First-principles data

[PBEsol] NbSi2C3 [P3m1]: density of states within about 0.4 eV of the Fermi level = 0.364 states/eV per atom, shear modulus (Hill average) = 47.29 GPa, Young's modulus (Hill average) = 131.9 GPa, elastic constant C11 = 394.9 GPa, elastic constant C12 = 121.9 GPa, elastic constant C13 = 105.2 GPa
[PBEsol] rhombohedral WCrN₂ (tungsten chromium nitride) [R3]: density of states within about 0.4 eV of the Fermi level = 0.671 states/eV per atom
[PBE] bcc K, substitutional Sr, 1 of 32 replaced: density of states within about 0.4 eV of the Fermi level = 0.807 states/eV per atom
[WC] cubic Pt [Fm3̄m]: density of states within about 0.4 eV of the Fermi level = 1.486 states/eV per atom
[optB88-vdW] trigonal Pt₃S₂Se₄ [P3m1], S-site Sb (site 2 of 2), 1 of 8 replaced (remark: doubtful: the average over energy may be far from the value at the Fermi level itself, and can even change the other way): density of states within about 0.4 eV of the Fermi level = 0.231 states/eV per atom
[r2SCAN+D3(BJ)-ATM] orthorhombic intermetallic Nb₂W₃ [Fmmm], neutral W vacancy (8-fold site), 35 atoms per supercell: density of states within about 0.4 eV of the Fermi level = 0.615 states/eV per atom
[r2SCAN+rVV10] monoclinic WMo₃Se₃Te₅ [Pm], neutral Se vacancy (next to 2 Mo and 1 W), 24 atoms per supercell: density of states within about 0.4 eV of the Fermi level = 0.333 states/eV per atom
[revTPSS] orthorhombic intermetallic IrCo₂Ni₃Al₆ [Fmmm], Ni-site Rh (8-fold site), 1 of 6 replaced: density of states within about 0.4 eV of the Fermi level = 0.434 states/eV per atom, spin polarisation near the Fermi level = -1.03 %
[PBEsol] 6R-CaSi2 [R-3m]: density of states within about 0.4 eV of the Fermi level = 0.196 states/eV per atom
[r2SCAN] W2TiMoO8 [Cm], N substituting for O (site 6 of 8), 6.25% N: density of states within about 0.4 eV of the Fermi level = 0.202 states/eV per atom
[PBEsol] cubic intermetallic Ir₄In₅Ga₃ [P4̄3m], Ga-site Sn, 1 of 6 replaced: density of states within about 0.4 eV of the Fermi level = 0.461 states/eV per atom
[PBEsol] orthorhombic ThPt₂Si₂ (thorium platinum silicide) [Immm], Pt-site Fe, 25% Fe-doped, under -1.2% (100) epitaxial strain: density of states within about 0.4 eV of the Fermi level = 0.615 states/eV per atom, spin polarisation near the Fermi level = 3.80 %, net spin moment of the cell = 1.44 μB, largest spin moment on one atom = 1.329 μB
[PBE] Hf2Se3Te [P3m1]: density of states within about 0.4 eV of the Fermi level = 0.148 states/eV per atom
[PBEsol] Hf2Ta3C5 [C2/m], P substituting for C (next to 6 Hf), 1 in 15: density of states within about 0.4 eV of the Fermi level = 0.266 states/eV per atom
[LDA] hexagonal intermetallic MoRu₅ [P6̄m2], Ru-site Co (site 3 of 3), 5% Co-doped: density of states within about 0.4 eV of the Fermi level = 0.919 states/eV per atom
[PBEsol] FeNiB2 [I-4m2], Cu substituting for Ni, 10% Cu: density of states within about 0.4 eV of the Fermi level = 0.550 states/eV per atom, spin polarisation near the Fermi level = -37.63 %, net spin moment of the cell = 7.882 μB, largest spin moment on one atom = 1.075 μB
[optB88-vdW] MoN [P63/mmc]: density of states within about 0.4 eV of the Fermi level = 0.408 states/eV per atom
[r2SCAN+rVV10] trigonal Zr₂S₃Se [P3m1], S-site P (site 2 of 3), 1 of 12 replaced (remark: doubtful): density of states within about 0.4 eV of the Fermi level = 0.263 states/eV per atom
[LDA] hexagonal KMo₂AgC₂ (potassium molybdenum silver carbide) [P6̄m2], neutral Ag antisite on the C site, 24 atoms per supercell: density of states within about 0.4 eV of the Fermi level = 0.547 states/eV per atom
[AM05] TiRuO4 [P-421m], neutral Ti vacancy, 24-atom cell: density of states within about 0.4 eV of the Fermi level = 0.591 states/eV per atom
[r2SCAN] tetragonal HfTi₃N₄ (hafnium titanium nitride) [P4/mmm], N-site C (next to 6 Ti), 25% C-doped: density of states within about 0.4 eV of the Fermi level = 0.332 states/eV per atom
[PBE+D3(BJ)] orthorhombic NbMo₃S₈ (niobium molybdenum sulfide) [Pmm2], neutral S vacancy (site 2 of 4), 24 atoms per supercell: density of states within about 0.4 eV of the Fermi level = 0.333 states/eV per atom
[r2SCAN] monoclinic FeCoNi₂B₄ (iron cobalt nickel boride) [Pm], neutral Ni antisite on the B site (site 3 of 4), 32 atoms per supercell (remark: doubtful: the average over energy may be far from the value at the Fermi level itself, and can even change the other way): density of states within about 0.4 eV of the Fermi level = 0.471 states/eV per atom
[PBE] tetragonal intermetallic Pt₆GaSn [P4/mmm], Sn-site In, 1 of 4 replaced: density of states within about 0.4 eV of the Fermi level = 0.505 states/eV per atom